formula	case	functional	remark	0 K thermochemical limit for the reaction [eV]
gas-phase ion-pair formation e⁻ + SiCl2(SMe2) → SiCl(SMe2)⁺ + Cl⁻ + e⁻	-	r²SCAN-D4//ωB97X-D3(BJ)	not checked against measurements	6.97
gas-phase dissociative electron attachment e⁻ + Ru(allyl)Cl(CO) → Ru(allyl)(CO)⁻ + Cl	-	ωB97M-V//ωB97X-D3(BJ)	not checked against measurements; a ground state's spin is unsure	3.06
dissociative electron capture by gaseous HOCO to give C(OH) + O⁻	parent molecule: hydroxyformyl radical	B2GP-PLYP-D3(BJ)//ωB97X-D3(BJ)	not checked against measurements	5.19
gas-phase ion-pair formation e⁻ + SiHMeCl → SiHCl⁻ + CH3⁺ + e⁻	-	r²SCAN-D4//ωB97X-D3(BJ)	not checked against measurements	11.37
the gas-phase dissociative electron attachment e⁻ + AlMe2(OiPr) → AlMe(OiPr) + CH3⁻	-	ωB97M-V//ωB97X-D3(BJ)	not checked against measurements	3.58
reaction SnHBr2(g) + e⁻ → SnHBr⁺(g) + Br⁻(g) + e⁻	-	PBE0-D3(BJ)//ωB97X-D3(BJ)	not checked against measurements	7.62
gas-phase dissociative ionization e⁻ + HfF4(NHMe2) → HfF3(NHMe2)⁺ + F + 2 e⁻	-	B2GP-PLYP-D3(BJ)//ωB97X-D3(BJ)	not checked against measurements	12.50
the gas-phase dissociative electron attachment e⁻ + TiCl3(NH2) → TiCl3 + NH2⁻	-	r²SCAN-D4//ωB97X-D3(BJ)	not checked against measurements	2.96
gas-phase dissociative electron attachment e⁻ + NiH(dmap) → Ni(dmap)⁻ + H	dmap: 1-dimethylamino-2-propoxo	PBE0-D3(BJ)//ωB97X-D3(BJ)	not checked against measurements; a ground state's spin is unsure	2.42
dissociative electron capture by gaseous Ru(C2H4)(CO)3 to form the Ru(CO)3⁻ anion and neutral C2H4	-	B2GP-PLYP-D3(BJ)//ωB97X-D3(BJ)	not checked against measurements	-0.39
gas-phase dissociative electron attachment e⁻ + SnMe3(vinyl) → SnMe2(vinyl)⁻ + CH3	-	r²SCAN-D4//ωB97X-D3(BJ)	not checked against measurements	1.02
the gas-phase dissociative electron attachment e⁻ + MoOCl(NH2) → MoCl(NH2) + O⁻	-	CCSD(T)//ωB97X-D3(BJ)	not checked against measurements; some of this molecule's thresholds have a large triples correction; a ground state's spin is unsure	5.21
process SeO2Br(g) + e⁻ → SeOBr(g) + O⁺(g) + 2e⁻	-	PBE0-D3(BJ)//ωB97X-D3(BJ)	not checked against measurements	16.26
the gas-phase ion-pair formation e⁻ + YCl2(OEt) → YCl(OEt)⁺ + Cl⁻ + e⁻	-	PBE0-D3(BJ)//ωB97X-D3(BJ)	not checked against measurements	7.60
gas-phase DEA reaction TiF2Cl2 + e⁻ → TiF2Cl⁻ + Cl	-	B2GP-PLYP-D3(BJ)//ωB97X-D3(BJ)	not checked against measurements; a ground state's spin is unsure	2.62
gas-phase dissociative electron attachment e⁻ + MoOCl(NEtMe) → MoO(NEtMe) + Cl⁻	-	ωB97M-V//ωB97X-D3(BJ)	not checked against measurements; a ground state's spin is unsure	0.88